According to r²SCAN, Zn-site vanadium in zinc-blende ZnS (in its lowest form at each charge) (remark: not checked against measurements) has a (+/0) CTL above the VBM of 1.50 eV, a pressure coefficient of the (+1/0) transition level relative to the valence band maximum of -5 meV/GPa and a shift per unit pressure of the (+1/0) trap depth measured from the conduction band edge, E<sub>C</sub> − E<sub>T</sub> of 63 meV/GPa.
According to LAK on r2SCAN+rVV10 geometries, 2H-phase MoTe<sub>2</sub> (P63/mmc) with 1% Sb-for-Te substitution (dopant concentration 2.6×10²⁰ cm⁻³) (bulk layered crystal, periodic array of neutral dopants, at the undoped r2SCAN+rVV10 lattice, no spin-orbit coupling) (remark: not checked against measurements; the sampled k-points may miss some valleys) has an ε<sub>v</sub> − ε<sub>F</sub> for the undoped host with a jellium background at matched hole concentration of 0.081 eV.